## amorphous In-Ga-Zn oxide (In:Ga:Zn = 3:1:1), O atom (bonded to 1 In, 1 Ga and 1 Zn; 2.67 Å from the defect) at an O vacancy (charge +2; the missing O was bonded to 2 In and 2 Zn; nearest metals In at 2.0 Å, In at 2.2 Å, Zn at 2.6 Å, Zn at 2.9 Å and Zn at 3.1 Å)
LAK on r²SCAN geometries results
remark: such values missed their lab check; a learned potential made the glass; includes a lasting rearrangement of the glass
C_Q(¹⁷O): 5.50 MHz

## amorphous 2:3:1 indium-gallium-zinc oxide, O atom (bonded to 1 In and 2 Ga; 3.01 Å from the defect) at an O vacancy (charge +2; the missing O was bonded to 1 In, 1 Ga and 1 Zn; nearest metals Zn at 2.3 Å, In at 2.4 Å, Ga at 2.6 Å, In at 3.0 Å and In at 3.2 Å)
HSE06 on r²SCAN geometries results
remark: such values missed their lab check; a learned potential made the glass; includes a lasting rearrangement of the glass
C_Q(¹⁷O): 5.27 MHz

## a-In-Ga-O (cation ratio In:Ga = 1:2), O atom (bonded to 1 In and 2 Ga; 3.98 Å from the defect) at interstitial H (charge +1; as a hydroxyl; nearest metals Ga at 2.6 Å, Ga at 2.6 Å, Ga at 2.7 Å, Ga at 3.1 Å and In at 3.3 Å)
LAK on r²SCAN geometries results
remark: such values missed their lab check; a learned potential made the glass; includes a lasting rearrangement of the glass
C_Q(¹⁷O): 3.04 MHz

## a-In-Ga-O (cation ratio In:Ga = 3:1), O atom (bonded to 3 In and 1 Ga; 3.41 Å from the defect) at interstitial H (charge +1; as a hydroxyl; nearest metals Ga at 2.5 Å, In at 2.5 Å, In at 2.6 Å, In at 2.6 Å and In at 3.1 Å)
LAK on r²SCAN geometries results
remark: such values missed their lab check; a learned potential made the glass
C_Q(¹⁷O): -2.92 MHz